Calculated properties

compound & case & theory & remark & band centre of the lowest Ti d band within the conduction band, measured from the valence band maximum [eV] & E_min(Ti d, CB) − E_VBM [eV] & top of the lowest titanium d level in the conduction band relative to the valence band maximum [eV] & lowest CB Ti d level occupation [%] & PDOS weight on Ti of the lowest Ti-d conduction-band level [%] \\
\hline
ZnO (P63mc) with Ti on 1.39% of the Zn sites (5.9×10²⁰ cm⁻³) & periodic array of neutral dopants, at the undoped r2SCAN lattice, no spin-orbit coupling & DFT-r2SCAN & not checked against measurements & 2.82 & 2.81 & 2.86 & 0.0 & 80 \\